First-principles data

Task: estimate the PBEsol result for Cr$_{3}$FeMo$_{2}$ [R-3m, no. 166] (+3% uniaxial strain parallel to [11-20]).
Answer: lowest optical phonon frequency at Γ (imaginary shown as negative) 119.3 cm-1

Q: What does HSE06+D3(BJ) give for 4Hb-tantalum disulphide (-2.25% equibiaxial strain in (11-20))?
A: The lowest optical phonon frequency at Γ (imaginary shown as negative) is 31.13 cm-1.

Task: estimate the PBEsol result for CuO$_{2}$Pd [C2/m, no. 12].
Answer: electronic density of states near the Fermi level (within about 0.2 eV) 0.174 states/eV per atom

Q: What does rSCAN give for strontium aluminum niobate [Fm-3m, no. 225] (+3% biaxial (111) strain at constant perpendicular cell length)?
A: The theoretical lowest direct bandgap is 3.287 eV.

Q: What does SCAN give for ordered WSe$_{0.75}$S$_{0.25}$Te [Cm, no. 8]?
A: The hole effective mass (harmonic mean over directions) is 1.257 m₀.

Q: What does r2SCAN+D3(BJ) give for AlBiO$_{2}$S [P4mm, no. 99]?
A: The ΔH$_{f}$ is -1.9 eV atom⁻¹.

Q: What does LDA give for AcK$_{2}$LaTe$_{4}$ [P2/m, no. 10]?
A: The theoretical band gap is 1.7 eV.

Q: What does r²SCAN give for Cu$_{2}$InRh [P4/mmm, no. 123] (+2.4% strain along the [001] axis, no transverse cell relaxation) (remark: without LO-TO splitting)?
A: The highest Γ-point phonon frequency is 218 cm-1.

Q: What does PBEsol give for CoLa$_{2}$NiRh$_{2}$ [C2/m, no. 12] (remark: without LO-TO splitting)?
A: The highest Γ-point phonon frequency is 247 cm-1.

Q: What does PET-MAD-S 1.6 (machine-learned potential) give for Al$_{4}$Ru$_{5}$Ti [P4/mmm, no. 123]?
A: The ΔH$_{f}$ is -0.7 eV atom⁻¹.

Q: What does r²SCAN give for ordered Hg$_{0.4}$Cd$_{0.6}$S$_{0.8}$Se$_{0.2}$ [R3m, no. 160]?
A: The average volume per atom is 26 Å³/atom.

Task: estimate the PBEsol result for HgV$_{3}$ [Pm-3n, no. 223].
Answer: volumetric mass density 10.12 g/cm³, mean nearest-neighbour distance 2.511 Å, a 4.877 Å and mean distance d$_{avg}$ of the 14 nearest atoms from the V site 2.834 Å
Experiment gives it a = 4.94 Å (A15).